Simulation summary

Q: What does r2SCAN give for monoclinic WBaP$_3$ (C2/m, #12)?
A: The atomic volume is 26 Å3/atom.

Task: estimate the PBEsol result for tetragonal TiCdLiNaO$_4$ (I$\bar{4}$, #82).
Answer: atomic volume 13 Å3/atom

Task: estimate the optPBE-vdW result for monoclinic TiF$_2$Cl$_2$ (P2/c, #13) (at 4.5 GPa).
Answer: atomic volume 17 Å3/atom

Q: What does PBEsol give for tetragonal AlInSb$_2$ (P$\bar{4}$m2, #115) (+1% biaxial strain in the (001) plane)?
A: The atomic volume is 32 Å3/atom.

Q: What does r2SCAN give for F2 H4 K2 Mg1 Zn1 (I4/mmm)?
A: The atomic volume is 12 Å3/atom.

Q: What does r2SCAN give for tetragonal PdRb$_2$F$_5$ (P4/mmm, #123)?
A: The atomic volume is 19 Å3/atom.

Q: What does vdW-DF3-opt2 give for tetragonal Li$_3$SbSe$_4$ (I$\bar{4}$2m, #121)?
A: The atomic volume is 25 Å3/atom.

Q: What does r²SCAN+D3(BJ) give for orthorhombic CuLaBaSe$_3$ (Cmcm, #63)?
A: The atomic volume is 27 Å3/atom.

Q: What does HSE03+SOC give for orthorhombic ZnAgAu$_2$ (Cmmm, #65)?
A: The atomic volume is 17 Å3/atom.

Q: What does PET-OMat-S (machine-learned potential) give for hexagonal SnTa (P6/mmm, #191)?
A: The atomic volume is 23 Å3/atom.

Q: What does r2SCAN give for tetragonal CuSrBr$_4$ (I4/mcm, #140)?
A: The atomic volume is 30 Å3/atom.

Task: estimate the MACE-MPA-0 (machine-learned potential) result for tetragonal SnAg$_2$Cu$_2$Sb (P4mm, #99).
Answer: atomic volume 19 Å3/atom